## c-Si, pair made of a nitrogen interstitial and a substitutional carbon impurity, charge 0, spin 1/2, about C1 symmetry, nucleus: Si with 4 Si at 2.36 to 2.44 Å, 5.74 Å from the atom with the most spin
DFT-HSE06 results
remark: the isotropic part lacks core polarization
²⁹Si isotropic hyperfine coupling constant: -65.5 MHz
²⁹Si anisotropic hyperfine parameter b (with A∥ = a + 2b): -4.99 MHz

## beta-Si$_{3}$N$_{4}$, germanium-on-nitrogen substitution, charge -2, spin 1/2, on the N site with 3 Si at a mean 1.74 Å, about Cs symmetry, nucleus: Si with 4 N at 1.72 to 1.74 Å, 4.54 Å from the atom with the most spin
PBEsol on HSE06 geometries results
remark: this charge is never the stable one; the isotropic part lacks core polarization
²⁹Si isotropic hyperfine coupling constant: -67.7 MHz
²⁹Si anisotropic hyperfine parameter b (with A∥ = a + 2b): -3.44 MHz

## Si$_{2}$N$_{2}$O (Cmc2$_{1}$), pair made of the oxygen vacancy and a boron-on-silicon substitution, charge 0, spin 1/2, about C1 symmetry, nucleus: Si with 3 N at 1.73 to 1.74 Å, with the most spin
PBEsol on HSE06 geometries results
remark: the isotropic part lacks core polarization
²⁹Si isotropic hyperfine coupling constant: -835 MHz
²⁹Si anisotropic hyperfine parameter b (with A∥ = a + 2b): -53.5 MHz

## alpha-quartz SiO2 (P3221), B on Si's site next to Ga on Si's site, charge -1, spin 1/2, about C1 symmetry, nucleus: Si with 4 O at 1.59 to 1.63 Å, 3.77 Å from the atom with the most spin
PBEsol on HSE06 geometries results
remark: the isotropic part lacks core polarization
²⁹Si isotropic hyperfine coupling constant: 0.66 MHz
²⁹Si anisotropic hyperfine parameter b (with A∥ = a + 2b): -0.27 MHz

## 4H-SiC, pair made of the silicon vacancy and an arsenic-on-silicon substitution, 4H polytype, charge -1, spin 1, on the quasi-cubic site of Si and the quasi-cubic site of Si, about C1 symmetry, nucleus: Si with 4 C at 1.83 to 1.90 Å, 4.92 Å from the atom with the most spin
DD-PBE0 on HSE06 geometries results
remark: the isotropic part lacks core polarization
²⁹Si isotropic hyperfine coupling constant: 15.1 MHz
²⁹Si anisotropic hyperfine parameter b (with A∥ = a + 2b): 0.18 MHz